Computed values

We ran rev-vdW-DF2//r2SCAN+rVV10 on the reaction Zr-O-H* + GaMe3 → Zr-O-GaMe2* + CH4 (next cycle's ligand exchange; following O-H* + ZrCl4 → O-ZrCl3* + HCl and then O-ZrCl3* + H2O → O-ZrCl2(OH)* + HCl and then O-ZrCl2(OH)* + H2O → O-ZrCl(OH)2* + HCl and then O-ZrCl(OH)2* + H2O → O-Zr(OH)3* + HCl; the grafted Zr is bonded to one O and one OH of the surface) on α-cristobalite SiO₂(101) slab with 4.9 single Si–OH groups per square nanometer of surface (1.63 nm² cell) (remark: r2SCAN+rVV10 missed its lab check on barriers) and found that its ΔE‡ relative to the adsorbed reactants is 0.69 eV, its TS energy relative to isolated reactants is -0.07 eV, its E_a,rev (from adsorbed products) is 1.41 eV and its overall energy barrier including desorption (largest rise from any state to a subsequent one) is 0.69 eV.
We ran RPBE//r2SCAN+rVV10 on the etch step (*Si)2(*SiH)SiH + Br(g) → (*Si)2(*SiH)Si• + HBr(g) (Br• taking H) on (100) silicon with a 2×1 dimer reconstruction and every dimer atom singly H-terminated (1.18 nm² cell) (remark: r2SCAN+rVV10 missed its lab check on barriers; a barrierless path may exist; a lower path may exist; semilocal DFT tends to lower or remove radicals' barriers; the saddle may be that of another motion) and found that its activation barrier with respect to the path's initial configuration is 0.02 eV.
We ran HSE06-D3(BJ)//r2SCAN+rVV10 with a ωB97M-V cluster correction on the reaction N-H* + SiH3(NsBu2) → N-SiH3* + HNsBu2 (first ligand exchange; NsBu2 = di-sec-butylamido) on NH₂/NH-terminated β-Si₃N₄(0001) (6.0 and 6.0 nm⁻², respectively) (1.50 nm² cell) (remark: r2SCAN+rVV10 missed its lab check on barriers) and found that its ΔE‡ relative to the adsorbed reactants is 1.54 eV, its TS energy relative to isolated reactants is 0.84 eV, its E_a,rev (from adsorbed products) is 1.57 eV and its overall energy barrier including desorption (largest rise from any state to a subsequent one) is 1.54 eV.
We ran rev-vdW-DF2//r2SCAN+rVV10 on the reaction GeH3SiH3(g) → GeH3* + SiH3* (dissociative adsorption; the two halves go to facing atoms of two dimer rows) at whichever two nearby dimer atoms give the lowest path (bare Ge and bare Ge) on 2×1 reconstruction of the clean Ge(001) surface (2.56 nm² cell) (remark: r2SCAN+rVV10 missed its lab check on barriers) and found that its activation energy with respect to the adsorbed reactant is 0.59 eV, its E_TS relative to separated reactants is 0.08 eV, its reverse barrier is 1.31 eV and its max(E_j − E_i) over all states i and later states j of the reaction path is 0.59 eV.